Calculated properties

| formula | case | theory | remark | ¹⁷O QCC (C_Q) [MHz] | η (EFG) |
|---|---|---|---|---|---|
| amorphous InGaZnO<sub>4</sub> (a-InGaZnO<sub>4</sub>) | O atom (bonded to 1 In, 1 Ga and 1 Zn; 3.63 Å from the defect) at interstitial H (charge +1; as a hydroxyl; nearest metals Ga at 2.4 Å, Zn at 2.6 Å, Ga at 2.6 Å, Ga at 3.1 Å and Zn at 3.1 Å) | r²SCAN | such values missed their lab check; a learned potential made the glass | 4.85 | 0.68 |